Simulation summary

HSEsol gives the (100) surface of SnGeSi [C2/m] (12.4 Å film, hydrogen-capped) an electron affinity of 3.8 eV. HSE06@PBE predicts that a nanosheet of ordered GaTe0.5Se0.5 [No. 160] (2 layers) (remark: doubtful) has a valence band maximum below the vacuum level of 5.2 eV. DFT (PBE) gives a nanosheet of Sb3Ga3Se6TeS2 an electron effective mass m* of 0.33 m0. DFT-LDA gives the (010) surface of NbWMo2 [No. 35] (9.1 Å film) a work function Φ of 4.8 eV. PBE+D3(BJ) predicts that a neutral P-on-Al antisite (next to 4 P) in GaAl5AsP5 [No. 25] (24-atom cell) (remark: doubtful) has a net spin magnetisation per cell of 0.000 Bohr magnetons. HSE06@PBE gives a sheet of α-MoCl3 [C2/m] (2 layers) an electron affinity of 4.3 eV. PBE+D3(BJ) gives orthorhombic Sr2Ge [No. 62] (remark: doubtful: it includes the strain energy of another functional's geometry) a formation enthalpy of -0.7 eV per atom. MACE-MPA-0 (machine-learned potential) predicts that Zn2GeSiN4 [No. 7] has a bulk modulus B_0 of 180 GPa. DFT (PBE) gives Pd4Al3Ge [No. 146] (remark: doubtful) a DOS within ~0.4 eV of E_F of 0.222 states/eV per atom. PBE+D3(BJ) gives an As atom occupying a Ge lattice site (next to 4 Ge) in Ge3C [No. 164] (1 in 24) (remark: doubtful: it includes the strain energy of another functional's geometry) a substitution energy of 0.4 eV. MACE-MPA-0 (machine-learned potential) predicts that a neutral Al vacancy in In2AlSbAs2 [I-4m2] (under -3% of biaxial strain in the (001) plane (on the ordered crystal's own axes), 30-atom cell, from the pure elements) has a formation energy of 2.2 eV. PBE+D3 predicts that the (11-20) surface of Ga2AlP3 [P3m1] (5.7 Å film) has an electron affinity of 5.0 eV. PBEsol+D3 gives a nanosheet of CuSnO2 [No. 99] (3 layers) (remark: doubtful) a work function Φ of 5.1 eV. DFT (PBEsol) predicts that half-Heusler TiPtGe [F-43m] has a linear birefringence (e-ray index minus o-ray index) of 0.000. HSE06@PBE gives the (11-20) surface of ferroelectric LiNbO3 (10.4 Å film) a theoretical E_gap of 5.0 eV. In the lab, bulk LiNbO3 (R3c) shows a band gap of 4.19 eV (ultraviolet reflectivity). DFT-LDA predicts that the (111) surface of Cu2O [No. 224] (5.0 Å film) (remark: doubtful: it includes the strain energy of another functional's geometry) has a surface energy per unit area of 1.1 J/m². PET-OMat-S (machine-learned potential) predicts that CrZnTe2 [No. 166] (remark: not the ground state) has an elastic stiffness constant C44 of 16.08 GPa, a Hill-averaged Poisson ratio of 0.334, a longitudinal acoustic velocity (polycrystalline average) of 3.408 km s⁻¹, a transverse wave speed c_T in a polycrystalline solid of 1.702 km s⁻¹ and a Debye temperature Θ_D from the average sound velocity of 198.0 K. HSE06 hybrid DFT gives a sheet of WMoS2Te2 [Cm] (1 layer) a theoretical E_gap of 1.7 eV. DFT-LDA predicts that FeB-type TiSi [No. 62] has a volume of 14 Å^3/atom. r2SCAN meta-GGA gives the (100) surface of LaIrSi3 [I4mm] (4.3 Å film) (remark: doubtful: it includes the strain energy of another functional's geometry) a surface energy per unit area of 1.4 J/m². r2SCAN meta-GGA gives chalcopyrite CuGaTe2 a length of lattice vector a of 6.032 Å, a unit-cell parameter c of 12.02 Å, a ρ of 5.900 g cm⁻³, an average nearest-neighbour interatomic distance of 2.590 Å and a shortest interatomic distance of 2.570 Å. Experimentally, it has a = 6.013, c = 11.93 Å (chalcopyrite, 298 K) and a density of 5.99 g/cm³ (chalcopyrite). DFT (PBE) predicts that a Cr atom occupying a Nb lattice site in TaNbC [No. 156] (1 in 9) (remark: doubtful: it includes the strain energy of another functional's geometry) has a substitution energy of 1.3 eV. DFT (PBE) gives hcp Cu a length of lattice vector a of 2.565 Å and a unit-cell parameter c of 4.243 Å. DFT-LDA gives the (100) surface of NiCuAl [No. 107] (4.4 Å film) (remark: doubtful) a DOS within ~0.2 eV of E_F of 0.545 states/eV per atom. PET-OMat-S (machine-learned potential) predicts that the (100) surface of Sc2AlN3 [No. 36] (5.3 Å film) has a surface energy per unit area of 1.4 J/m². r2SCAN meta-GGA gives the (100) surface of SrScSi4 [No. 119] (8.4 Å film) an average nearest-neighbour interatomic distance of 2.522 Å, a height difference between the highest and lowest nuclei in the film of 6.780 Å and a shortest interatomic distance of 2.233 Å. DFT (PBE) predicts that the (110) surface of ordered Ta0.25Nb0.75 [No. 225] (4.7 Å film) has an average nearest-neighbour interatomic distance of 2.707 Å, a height difference between the highest and lowest nuclei in the film of 2.213 Å and a shortest interatomic distance of 2.706 Å. DFT (PBEsol) predicts that CoCu [No. 187] (remark: without LO-TO splitting) has a highest optical phonon frequency at Γ of 279 1/cm. DFT (PBEsol) gives Cd3F2Br4 [No. 139] a length of lattice vector a of 7.921 Å, a unit-cell parameter c of 8.476 Å, a ρ of 4.340 g cm⁻³, an average nearest-neighbour interatomic distance of 2.411 Å and a mean interatomic distance between bromine and its 3 nearest neighbouring atoms of 2.751 Å. PET-OMAD-S (machine-learned potential) predicts that Au3Ag2 [No. 71] has a formation enthalpy of 0.0 eV per atom. PET-OMat-S+D3(BJ) (machine-learned potential) gives the (010) surface of GaAl4AsSb4 [P1] (4.3 Å film) a surface energy per unit area of 0.7 J/m². DFT-LDA predicts that a nanosheet of β-GaS (2 layers) (remark: doubtful) has an electron effective mass m* of 0.20 m0.